{"formula": "bare (110) face of tungsten", "case": "bis(ethylcyclopentadienyl)ruthenium adsorbed on a full inhibitor layer of butanal (bound by butanal → C4H7O* + ½ H2; 4.0 per nm²), supercell area of 1.48 nm²", "xc": "r²SCAN+rVV10", "shortest distance from the molecule's H to an inhibitor's H [Å]": 2.00, "height of the precursor's Ru above the undisturbed layer's top heavy atom [Å]": 2.8, "net Bader charge of the adsorbed molecule [e]": 0.01}
{"formula": "adsorbed CH3NH2 on Sc–Si-terminated ScSi(010) (lattice constants ordered c < a < b)", "xc": "optB88-vdW//rev-vdW-DF2", "remark": "the same calculation in rev-vdW-DF2 missed its lab check on binding energies; the program warned about an electronic state", "harmonic free energy of adsorption at 10 Pa (200 °C) [eV]": -0.02, "harmonic free energy of adsorption at 10 Pa (300 °C) [eV]": 0.21, "harmonic free energy of adsorption at 10 Pa (400 °C) [eV]": 0.44}
{"formula": "gas-phase dissociation HfI(NMe2)2 → HfI(NMe2) + NMe2", "xc": "r²SCAN-D4//ωB97X-D3(BJ)", "remark": "not checked against measurements", "bond dissociation energy at 0 K [eV]": 4.02}
{"formula": "beta-trisilicon tetranitride", "case": "Ga substituting for Si, charge 0, spin 1/2, about Cs symmetry, nucleus: Si with 4 N at 1.73 to 1.74 Å, 3.35 Å from the atom with the most spin, mean of 4 alike", "xc": "DFT-HSE06", "remark": "the isotropic part lacks core polarization", "principal ²⁹Si hyperfine value (smallest in size) [MHz]": 3.46, "principal ²⁹Si hyperfine value (middle in size) [MHz]": 4.87, "principal ²⁹Si hyperfine value (largest in size) [MHz]": 5.03}
{"formula": "aqueous [MoO2(C3H5O3)(OH)(H2O)]", "case": "distorted octahedral, singlet, ligand bound by 1 alcohol O and 1 carboxyl O, protonated at carboxyl O; ligand, in any protonation state: L-lactate", "xc": "ωB97M-V/SMD//B3LYP-D4 with no outer waters", "intrinsic atomic orbital charge on Mo [e]": 1.87, "intrinsic atomic orbital charge on the L-lactate ligand [e]": -0.3, "intrinsic atomic orbital charge on the water ligand [e]": 0.11, "mean intrinsic atomic orbital charge per oxo ligand [e]": -0.63, "intrinsic atomic orbital charge on the hydroxide ligand [e]": -0.41, "intrinsic atomic orbital charge on the most positive H [e]": 0.444}
{"formula": "aqueous cleavage of the Si-O bond of SiF2-O in the ring SiF2O(SiH2O)4 (a cluster model of SiO2) by HF", "case": "3 added explicit waters, c(etchant) = 1 mol/L, along the associative path", "xc": "ωB97M-V/C-PCM//B3LYP-D4", "remark": "this method missed its lab check", "Gibbs energy barrier at 25 °C (largest rise from the reactants or any minimum reached first) [kJ/mol]": 47.2, "log10 of the Eyring rate per bond in s⁻¹ (25 °C, 1 mol/L of etchant)": 4.5}
{"formula": "self-trapped holes (a peroxide at charge +2) in amorphous In-Ga-Zn oxide (In:Ga:Zn = 3:1:1)", "case": "mean over sites at the top of the valence band", "xc": "HSE06 (relaxed in HSE06)", "remark": "a learned potential made the glass; not checked against measurements, and a related check on crystals missed", "effective correlation energy U [eV]": -0.63}
{"formula": "the reaction COOH* → CO2* + H* on Co/Si-terminated CoSi(100)", "xc": "optB88-vdW//rev-vdW-DF2", "remark": "not checked against measurements", "reaction energy (each species adsorbed separately) [eV]": 0.18}
{"formula": "1T-rhodium ditelluride", "sg": "P-3m1", "xc": "RPBE + Boltzmann transport with electron-phonon scattering", "remark": "the same calculation in r2SCAN missed its lab check; without dispersion, so weakly bound layers or chains may lie too far apart", "phonon-limited resistivity at 295 K (along a) [μΩ cm]": 38.5, "phonon-limited resistivity at 295 K (along c) [μΩ cm]": 83.9, "phonon-limited resistivity at 295 K (from the conductivity's mean over directions) [μΩ cm]": 46.9, "electron mean free path at 295 K, as ρλ over the phonon-limited resistivity [nm]": 3.23}
{"formula": "reaction of gaseous Mo(C6H6)2 with 4 SiH3Cl(g) to give solid MoSi2, 2 C6H6(g), 2 SiCl2(g) and 6 H2(g)", "xc": "CCSD(T) with measured sublimation enthalpies and rev-vdW-DF2's formation energy of the solid", "reaction enthalpy at 298 K [eV]": -0.69}
{"formula": "Si(100) (2×1) reconstructed surface with every dimer atom capped by one H", "case": "reaction Si-H* + HfCp(OMe)3 → Si-OMe* + HfH(C5H5)(OMe)2 (HfCp(OMe)3 = (cyclopentadienyl)trimethoxohafnium), 10 Pa gas pressure, 1.18 nm² cell", "xc": "transition-state theory on optB88-vdW//r²SCAN+rVV10", "remark": "not checked against measurements", "Arrhenius activation energy of desorption of the gaseous product (250 °C) [eV]": 0.77, "log10 of the rate constant of desorption of the gaseous product in s⁻¹ (250 °C)": 11.8}
{"formula": "lone S ad-atom on Cu(111)", "xc": "transition-state theory on RPBE with r²SCAN+rVV10's prefactor", "remark": "the same calculation in r2SCAN+rVV10 missed its lab check on barriers", "rate per path of hopping in the easiest direction (25 °C) [s⁻¹]": 5.5e+09, "rate per path of hopping in the easiest direction (100 °C) [s⁻¹]": 2.1e+10, "rate per path of hopping in the easiest direction (250 °C) [s⁻¹]": 9.8e+10}
{"formula": "adlayer of RuCp on Ru/Si-terminated CsCl-type RuSi(110)", "case": "A = 0.97 nm²", "xc": "rev-vdW-DF2", "remark": "lies above a mixture of thinner and denser layers in rev-vdW-DF2", "work function (2.1 per nm²) [eV]": 3.88, "mean Bader charge per adsorbate (2.1 per nm²) [e]": -0.16}
{"formula": "the aqueous cleavage of the Ge-Si bond of Ge(OH)3-SiH3 (a cluster model of SiGe) by HF", "case": "3 further explicit waters, etchant at 1 mol/L, associative path", "xc": "LC-ωPBE-D3(BJ)/SMD//B3LYP-D4", "remark": "this method missed its lab check; ωB97M-V's barriers for Ge and SiGe are far above those from measured etch rates", "Gibbs energy barrier at 25 °C (largest rise from the reactants or any minimum reached first) [kJ/mol]": 182.0, "log10 of the Eyring rate per bond in s⁻¹ (25 °C, 1 mol/L of etchant)": -19.1}
{"formula": "GaN (P63mc) with Si on 2.08% of the Ga sites (9.2×10²⁰ cm⁻³)", "case": "periodic array of neutral dopants, at the undoped r2SCAN lattice", "xc": "DFT-r2SCAN", "remark": "the same calculation in HSE06 missed its lab check", "change from spin-orbit coupling in the optical effective mass (undoped host with as many electrons in rigid bands) [%]": 0.0}
{"formula": "V(CH3)Cl3···Al(CH3)2Cl product complex formed by gas-phase ligand exchange between VCl4 and Al(CH3)3", "case": "spin multiplicity 2", "xc": "ωB97X-D3(BJ)", "Al-Cl distance (bond that the reaction forms) [Å]": 2.27, "Al-Cl Mayer bond order (bond that the reaction forms)": 0.64}